Compound	Space group	System	Method	Remark	Result
SrPbSn2O6	Imm2	neutral oxygen vacancy (site 2 of 3), 30-atom supercell	HSE06	-	mean radial displacement of the defect's first coordination shell (positive outward) -0.078 Å; max. displacement of host atoms 0.249 Å
Ge2SbTe4	C2/m	(110) surface, 3.9 Å film	HSEsol	-	work function φ 4.83 eV
HfZrTa2Se8	Cm	-	r²SCAN+rVV10	-	unit cell dimension a 25.66 Å; lattice constant b 3.609 Å; unit-cell edge length c 6.285 Å
In5Bi2Te	Fmm2	-	BEEF-vdW	-	density of states N(E) averaged over approximately E_F ± 0.4 eV 0.449 states/eV per atom
Y2ScN3	Immm	(010) surface, 9.5 Å film	HSE06	-	surface energy γ 1.07 J/m²
MgCd4S5 (100)	I-4m2	8.2-Å-thick slab	rSCAN	-	calculated direct band gap 2.282 eV
VMo2 (001)	P21/m	14.9-Å-thick slab	r2SCAN	-	nearest-neighbor distance averaged over all atoms 2.534 Å; slab thickness d between the centres of the outermost atoms 13.33 Å; shortest interatomic distance d_min 2.407 Å
Ni2CuAl4 (11-20)	R-3m	8.1-Å-thick slab	rMS-RPBEl	-	density of states N(E) averaged over approximately E_F ± 0.2 eV 0.454 states/eV per atom
LaIr2	Fd-3m	-	vdW-DF-cx	-	density of states N(E) averaged over approximately E_F ± 0.4 eV 0.706 states/eV per atom
NbVSn2S6Se2	Cm	-	r2SCAN	-	mean atomic volume 23.3 A^3/atom
CoCuSnBi (11-20)	P3m1	4.1-Å-thick slab	r2SCAN	-	work function φ 4.33 eV
Mg4Pd3In	P4/mmm	Tl substituting for In, 12.5% Tl	SOGGA11	-	density of states N(E) averaged over approximately E_F ± 0.4 eV 0.336 states/eV per atom
LaCu3S3	R-3	substitutional selenium impurity at the sulfur site, on 1 of 12 sublattice sites	HISS	-	calculated widest DOS gap near the Fermi level E_F 2.495 eV; calculated electronic gap between occupied and empty levels 2.495 eV
HfTaS2Se2	C2/m	sheet, 4 layers	r²SCAN+rVV10+SOC	-	cleaving energy 0.39 J/m²
SrScAgTe3	P21/m	(010) surface, 8.5 Å film	AM05	-	E_vac − E_CBM 3.44 eV
BaAuO2 (11-20)	P63/mmc	6.3-Å-thick slab	r²SCAN+D3(BJ)	doubtful: a missing or small moment may come from starting with too little spin, or none	density of states N(E) averaged over approximately E_F ± 0.2 eV 1.691 states/eV per atom
YZrP2	R-3m	(10-10) surface, 8.8 Å film	PET-OMat-S (machine-learned potential)	-	surface energy γ 1.66 J/m²
Pt2ZnGa2	P4/mbm	-	r2SCAN	-	density of states N(E) averaged over approximately E_F ± 0.2 eV 0.183 states/eV per atom
zinc-blende cadmium sulphide	-	substitutional silicon impurity at the sulfur site, on 1 of 16 sublattice sites	PBEsol	-	total magnetization of the cell 2 μ_B; largest single-site spin moment (m_max) 0.326 μ_B
Ir8Ni3	C2/m	(100) surface, 8.1 Å film	optB88-vdW	doubtful: it includes the strain energy of another functional's geometry	surface energy γ 3.34 J/m²
rock-salt manganese mononitride	Fm-3m	substitutional niobium impurity at the manganese site, on 1 of 16 sublattice sites	PBEsol+DMFT	not the ground state	maximum dynamically screened moment of a d shell in the paramagnetic state 3.788 μ_B; highest instantaneous on-site magnetic moment of the d electrons 3.961 μ_B
Ni6Ga8Al	R-3	-	r2SCAN	-	density of states N(E) averaged over approximately E_F ± 0.4 eV 0.264 states/eV per atom
Mn5Si	P-62m	neutral Mn vacancy (next to 10 Mn and 2 Si), 36-atom cell, Mn-rich	PET-OMat-S (machine-learned potential)	-	formation energy E_f 1.71 eV
Hf3ZrS4Te4	Pm	-	PET-MAD-S 1.6 (machine-learned potential)	doubtful: it includes the strain energy of another functional's geometry	ΔE_f -1.42 eV atom⁻¹
Nb3WMo6 (010)	P21/m	6.7-Å-thick slab	PBEsol	-	density of states N(E) averaged over approximately E_F ± 0.2 eV 1.017 states/eV per atom
Ta7Mo	P-1	neutral antisite molybdenum on the tantalum sublattice (next to 8 Ta), 32-atom supercell	r2SCAN	-	mean radial displacement of the defect's first coordination shell (positive outward) -0.050 Å; max. displacement of host atoms 0.074 Å
BaNb5O8	P4/m	neutral Nb vacancy (5-fold site), 28-atom cell, from the pure elements	MACE-MPA-0 (machine-learned potential)	-	formation energy E_f 2.98 eV
Sn12GeSiO16	P3m1	neutral Li interstitial, 30-atom cell	r2SCAN	-	max. displacement of host atoms 0.231 Å
LiCd2AlSe4	I-4	substitutional tin impurity at the aluminum site, on 1 of 5 sublattice sites	r²SCAN+rVV10	-	substitution energy E_sub 2.43 eV
AgCd2AlSe4	I-42m	neutral krypton at an interstitial site, 32-atom supercell	HSE06	-	calculated widest DOS gap near the Fermi level E_F 1.358 eV; calculated electronic gap between occupied and empty levels 1.358 eV
YZnPS	-	substitutional arsenic impurity at the sulfur site in a sheet, on 1 of 8 sublattice sites	HISS	doubtful	calculated widest DOS gap near the Fermi level E_F 1.052 eV
SiSe2 (silicon diselenide)	P21/c	substitutional rhenium impurity at the silicon site (site 2 of 2), on 1 of 8 sublattice sites	LDA	-	total magnetization of the cell 1.001 μ_B; largest single-site spin moment (m_max) 0.597 μ_B